Computed values

Pd₅AlSn [P4/mmm, no. 123] was studied in r²SCAN, where its ρλ along the worst axis equals 14.8 ×10⁻¹⁶ Ω m².
Within r²SCAN, BaRh [Cmcm, no. 63] is found to have a ρλ along the worst axis of 43.2 ×10⁻¹⁶ Ω m².
Zr₉Mo₄S [P6₃/mmc, no. 194] was studied in r²SCAN, where its ρλ along the worst axis equals 33.4 ×10⁻¹⁶ Ω m².
CeNiB4 [I4/mmm] was studied in r²SCAN, where its ρλ along the worst axis equals 20.1 ×10⁻¹⁶ Ω m².
Within r2SCAN+rVV10, CrPo₂ [Pnnm, no. 58] is found to have a ρλ along the worst axis of 33.4 ×10⁻¹⁶ Ω m².
Within r²SCAN, CeNiRu₂B₂ [Cmmm, no. 65] is found to have a ρλ along the worst axis of 24.4 ×10⁻¹⁶ Ω m² and a spin polarization P of the electric current of -35 %.
Within r²SCAN, VRh2Pt [Amm2] is found to have a ρλ along the worst axis of 13.1 ×10⁻¹⁶ Ω m².
La2Ni4AlSi [P-3m1] was studied in r²SCAN, where its ρλ along the worst axis equals 23.5 ×10⁻¹⁶ Ω m².
Within r²SCAN, Ni₁₂As₅ [I4/m, no. 87] is found to have a ρλ along the worst axis of 20.5 ×10⁻¹⁶ Ω m².
Nb5Mo5Si6 [Cm] was studied in r²SCAN, where its ρλ along the worst axis equals 26.6 ×10⁻¹⁶ Ω m².
LaCu₄Ga [Cmmm, no. 65] was studied in r²SCAN, where its ρλ along the worst axis equals 15.3 ×10⁻¹⁶ Ω m².
Within r²SCAN, AgInGa₁₁ [C2/m, no. 12] is found to have a ρλ along the worst axis of 12.7 ×10⁻¹⁶ Ω m².
Within r²SCAN, WMoC₂ [Imm2, no. 44] is found to have a ρλ along the worst axis of 190 ×10⁻¹⁶ Ω m².
Ti₄NbAl₃ [P4/mmm, no. 123] was studied in r²SCAN, where its ρλ along the worst axis equals 56.5 ×10⁻¹⁶ Ω m².
LaMg2Ga2 [P4/mmm] was studied in r²SCAN, where its ρλ along the worst axis equals 15.0 ×10⁻¹⁶ Ω m².
Within r²SCAN, BaAu2Al2 [I4/mmm] is found to have a ρλ along the worst axis of 28.2 ×10⁻¹⁶ Ω m².